Calculations on trigonal Fe2AlSi2 (P-3m1, #164) with PBEsol yield a bulk elastic modulus of 192 GPa.